At the transition-state theory on RPBE//r²SCAN+rVV10 level, the reaction Cl* + H* → HCl(g) (recombinative desorption) at neighbouring atoms of two dimers in one row (Si-Cl and Si-H) on Si0.5Ge0.5(001)-(2×1):H, with the reaction site excluded from the H coverage (2.46 nm² simulation cell) (remark: r2SCAN+rVV10 missed its lab check on barriers; one random arrangement of the alloy; the products lie above the transition state) shows a common logarithm of the reaction rate constant over the barrier (s⁻¹) at T = 400 °C of -6.4, a common logarithm of the reaction rate constant over the barrier (s⁻¹) at T = 600 °C of -1.7, a common logarithm of the reaction rate constant over the barrier (s⁻¹) at T = 800 °C of 1.3 and a common logarithm of the reaction rate constant over the barrier (s⁻¹) at T = 1000 °C of 3.3.

According to r²SCAN+rVV10, polar orthorhombic (Pca21) Hf0.5Zr0.5O2 with La on 6.25% of the cation sites and compensating vacancies on 1.56% of the O sites ((001) film at -2% biaxial strain, one quasi-random Hf15Zr15La2O63 cell, single domain, axis 1 the long one and 3 along the polarization as counted from fluorite) (remark: not checked against measurements) has an elastic stiffness constant C11 of 402 GPa, an elastic stiffness constant C22 of 339 GPa, an elastic stiffness constant C33 of 381 GPa, an elastic stiffness constant C23 of 161 GPa, an elastic stiffness constant C13 of 151 GPa and an elastic stiffness constant C12 of 161 GPa.

At the r²SCAN ΔSCF on r²SCAN+rVV10 geometries level, an N atom (in C11H25HfN3; bonded to H, 2 C and Hf; donating an H bond to O; N-C 1.47 to 1.48 Å, N-Hf 2.31 Å) of reacted HfCp(NMe2)3 (turned into C11H25HfN3 (with H2 from the slab, on O)) on alpha-quartz SiO2(0001) bearing 9.7 geminal silanol groups per square nanometer (0.70 nm⁻² coverage) (remark: its lab check passed, but had no case like this; other products may be lower) shows a N 1s BE (vs. E_vac of the adsorbate-free surface, one-point calibration to experiment) of 405.35 eV.

At the optB88-vdW//r²SCAN+rVV10 level, the reaction HfCp(NMe2)3 → C11H22HfN3* + H* (by C-H scission; HfCp(NMe2)3 = (cyclopentadienyl)tris(dimethylamido)hafnium) at a full inhibitor layer of N,N-dimethylaniline (bound by PhNMe2 → C8H10N* + ½ H2; 2.0 per nm²) on bare W(110) (1.48 nm² cell) (remark: not checked against measurements; a product has no bond to the surface, and might desorb) shows a reaction energy before product desorption, relative to the separated reactants of -0.10 eV.

At the r²SCAN with HSE06 band edges level, Cl on P's site in zinc-blende GaP (F-43m) (with the pure elements as reservoirs) (remark: not checked against measurements) shows a formation energy (E_F = E_g/2) of 1.33 eV and a favored charge state for the Fermi level at the gap center of 2 e.

According to TASK, the P-for-Si substitution at an undercoordinated Si site (three Si–N back bonds, one dangling bond) near the interface in SiO2-capped Si3N4 (depth in a-Si3N4 = 2.0 Å, relative to interface 1) (remark: one site in one model; shallow levels aren't counted) has a stable charge state q for any E_F in the a-Si3N4 gap of 0.00 e.

According to RPBE//rev-vdW-DF2, the ligand dissociation step Al[MeC(NiPr)2](C2H5)* → Al(C2H5)* + MeC(NiPr)2* on the Al/Co-terminated (110) facet of CoAl (iPr-amd: N,N'-diisopropylacetamidinate) has an energy barrier for the surface reaction from the adsorbed initial state of 1.09 eV.

According to ωB97X-D3(BJ), gaseous VF5⁺ (doublet, cation of: vanadium pentafluoride) has a ZPE of 0.320 eV, an ω_min (harmonic) of 39 1/cm and a highest normal-mode frequency (harmonic) of 950 1/cm.

At the r²SCAN+rVV10 level, a parallel bilayer of WS2 with its upper layer shifted 5/12 of the cell's long diagonal from AbA AbA stacking (at +4% biaxial strain, sites lettered from the bottom, anions in capitals, AbA BcB is at 1/3) (remark: not checked against measurements) shows a total energy minus that of the AbA BcB stacking sequence of 9.20 meV per unit cell, an interlayer spacing d (between the facing atomic planes) of 3.146 Å and an electrostatic potential of the top vacuum region relative to the bottom one of -41.7 mV.

According to RPBE, Si at the Σ3 (110) twist grain boundary in bcc Mo (1.19 solute atoms per nm²) (remark: the same calculation in r2SCAN missed its lab check) has a minimum segregation energy over all sites, relative to the most stable bulk Mo site (negative if bound) of -0.13 eV.

According to PW6B95-D3(BJ)//ωB97X-D3(BJ), the gas-phase ligand exchange TaCl5 + SiH(CH3)3 → TaHCl4 + SiCl(CH3)3 (remark: not checked against measurements) has an activation enthalpy ΔH‡ at 298 K for the singlet pathway from isolated reactants of 42.1 kJ mol⁻¹.

According to PBEsol on HSE06 geometries, Ga on a lattice site adjacent to Fe in an interstitial position in diamond cubic Si (No. 227) (charge +1, spin 2, about Cs symmetry, nucleus: Fe with 1 Ga at 2.43 Å and 9 Si at 2.46 to 2.89 Å, part of the defect and with the most spin) (remark: transition-metal guests' couplings missed their lab check; the orbital term is left out, and may be large) has an isotropic component of the ⁵⁷Fe A tensor of -8.86 MHz and an iron-57 axial hyperfine constant (A∥ − A_iso)/2 of -0.66 MHz.

According to HSE06 hybrid DFT, a Si-on-Hf antisite in HfSiO4 (No. 141) (charge +1, spin 1/2, about C1 symmetry, nucleus: O with 1 Si at 1.63 Å and 2 Hf at 2.13 to 2.24 Å, 2.65 Å from the atom with the most spin) (remark: a lower, rearranged state exists) has an a_iso(¹⁷O) of -4.96 MHz, an electron–nuclear dipolar coupling constant T for ¹⁷O (A∥ = A_iso + 2T) of -6.83 MHz, a ¹⁷O C_Q of -2.60 MHz, a quadrupole asymmetry parameter of 0.79, a ∫(ρ↑ − ρ↓) dV over the atom's Voronoi cell of 0.037 electrons and an atomic s spin population ρ_s (PAW sphere) of 0.001 electrons.

At the ωB97M-V//r²SCAN+rVV10 level, benzenethiol adsorbed on amorphous Al2O3 with 7.2 OH per nm² (1.11 nm² cell) (remark: not checked against measurements; one patch of a glass that a learned potential made; the slab has a lower form) shows a non-dissociative adsorption energy (negative if bound) of -1.13 eV.

At the LDA on r²SCAN+rVV10 geometries level, an interstitial O at the 180° domain wall on (010) in polar orthorhombic (Pca21) Hf0.5Zr0.5O2 (with the tetragonal pattern reversed and the polar layers in register, which is locally Pbca, cations ordered in planes that alternate along c, charge -2, defect at (0.5, 0, 1) of the non-polar parent's cell, one defect per 53 Å² of wall) (remark: not checked against measurements; the defect partly reverses its neighbours; the defect changes its form as the wall passes; uncorrected for its images' field, which can attract the wall) shows an abs(ΔE) between the two domains of 0.001 eV.

According to ωB97M-V//ωB97X-D3(BJ), the gas-phase ligand exchange MoH2Cp2 + BCl3 → MoHCp2Cl + BHCl2 (remark: not checked against measurements) has an activation enthalpy ΔH‡ at 298 K for the singlet pathway from isolated reactants of 35.4 kJ mol⁻¹.

According to RPBE + a Boltzmann size-effect model, tetragonal YC2 (I4/mmm) (averaged over orientations, single crystal with fully diffuse surfaces) (remark: not checked against measurements; its bulk resistivity comes from a calculation that missed its lab check) has an electrical resistivity at T = 295 K for a square cross-section interconnect line with 5 nm width of 39.5 μΩ·cm, an electrical resistivity at T = 295 K for a square cross-section interconnect line with 10 nm width of 28.4 μΩ·cm, an electrical resistivity at T = 295 K for a square cross-section interconnect line with 20 nm width of 22.9 μΩ·cm and an electrical resistivity at T = 295 K for a square cross-section interconnect line with 50 nm width of 19.8 μΩ·cm.

At the optB88-vdW//rev-vdW-DF2 level, WOI adsorbed on Si-terminated tetragonal WSi2(112) (remark: the same calculation in rev-vdW-DF2 missed its lab check on binding energies) shows a G_ads (harmonic), 10 Pa, 200 °C of -4.62 eV, a G_ads (harmonic), 10 Pa, 300 °C of -4.32 eV and a G_ads (harmonic), 10 Pa, 400 °C of -4.02 eV.

According to B2GP-PLYP-D3(BJ)//ωB97X-D3(BJ), the gas-phase dissociative ionization e⁻ + AlCl2(OtBu) → AlCl2 + OtBu⁺ (rearranged) + 2 e⁻ (remark: not checked against measurements) has a thermodynamic energy threshold E_thr at 0 K of 10.81 eV.

According to r2SCAN meta-GGA, a-In-Ga-Zn-O (In:Ga:Zn = 3:1:1) containing an O_i defect (charge -2, as an oxide ion, with O bonded to Ga at 1.98 Å, Zn at 2.04 Å, Zn at 2.14 Å, In at 2.17 Å) (remark: a learned potential made the glass) has a highest harmonic vibrational frequency of the defect atoms (host fixed) of 509 1/cm and a Bader charge of that O of -1.30 e.

At the harmonic transition-state theory on optB88-vdW//rev-vdW-DF2 level, the reaction CCHCHCC* → CCHCHC* + C* on Ru(10-11) (remark: the same calculation in rev-vdW-DF2 missed its lab check on barriers) shows a log10(k_1/s⁻¹), forward step, T = 200 °C of 3.5, a log10(k_1/s⁻¹), forward step, T = 300 °C of 5.1, a log10(k_1/s⁻¹), forward step, T = 400 °C of 6.3 and a base-10 logarithm of the per-site reverse rate constant in s⁻¹ at 300 °C and unit coverages of -3.3.

At the DFT (PBEsol) level, the P21/c monoclinic phase of Hf0.5Zr0.5O2 with Sr dopants at 9.38% of cation sites and charge-neutralizing O vacancies at 4.69% of sites (zero external stress, random alloy modelled by one Zr15Hf14Sr3O61 SQS) shows a mean static dielectric constant at fixed strain of 20.0, a smallest principal static relative permittivity, strain-clamped of 17.2, an intermediate principal static dielectric constant at constant strain of 20.4 and a maximum principal static dielectric constant, strain-clamped of 22.3.

At the B2GP-PLYP-D3(BJ)//ωB97X-D3(BJ) level, the gas-phase dissociative electron attachment e⁻ + SnMe(OH)3 → Sn(OH)3 + CH3⁻ (remark: not checked against measurements) shows a thermodynamic energy threshold E_thr at 0 K of 2.93 eV.

At the r²SCAN+rVV10 level, (cyclopentadienyl)tris(dimethylamido)hafnium adsorbed on a full inhibitor layer of butylamine (bound by BuNH2 + OH* → C4H10N* + H2O; 4.2 per nm²) on a-HfO2 slab with 6.7 surface OH per nm² (1.19 nm² periodic slab model) (remark: one patch of a glass that a learned potential made) shows a closest approach of the molecule's Hf to any inhibitor H atom of 3.31 Å, a precursor Hf height above the top non-hydrogen atom of the undisturbed layer of 1.7 Å and a net charge of the adsorbed molecule by Bader charge analysis of 0.01 e.